With r2SCAN+rVV10, we obtain for the etch step (*Si)2(*SiH)SiF + HF(g) + H2O(g) → (*Si)(*SiH)SiF2 + *SiH + H2O(g) (HF breaking the Si-Si back bond, with H2O as the proton's relay; biaxially strained by +2%) on silicon (100) surface in the 2×1 reconstruction with one hydrogen atom at each end of every dimer (simulation box with 1.23 nm² in-plane area) (remark: its k-points omit Γ, so the gap may be too wide) an E_HOMO (slab, before reaction, vs. vacuum) of -5.61 eV, an energy of the lowest unoccupied state of the initial slab, referenced to vacuum of -4.00 eV, an E_HOMO of the reacted slab (E_vac = 0, any gas product removed) of -5.75 eV and an E_LUMO − E_vac of the slab (after the step, any gaseous product desorbed) of -4.02 eV.

With r2SCAN+rVV10, we obtain for the etch step (*O)Si(CH3)3 + H2O(g) → *OH + Si(CH3)3(OH)(g) (H2O breaking the last Si-O back bond) on α-cristobalite SiO2(101) with 4.9 single silanols per nm² (1.63 nm² cell) an E_HOMO (slab, before reaction, vs. vacuum) of -7.30 eV, an energy of the lowest unoccupied state of the initial slab, referenced to vacuum of -1.37 eV and a change Δp in the outward component of the cell's electric dipole moment from the starting surface to the activated complex of -0.09 e Å.

Calculations on the reaction N-H* + SiH3(NiPr2) → N-SiH2(NiPr2)* + H2 (first ligand exchange) on β-Si3N4(0001) surface with 6.0 NH2/nm² and 6.0 NH/nm² (simulation box cross-sectional area: 1.50 nm2) with r2SCAN+rVV10 yield a pre-reaction HOMO level of the slab relative to E_vac of -4.24 eV, an E_LUMO of the slab vs. vacuum (before the step) of -0.54 eV and a change in outward electric dipole moment per cell on forming the activated complex from the unreacted surface of -0.43 e Å.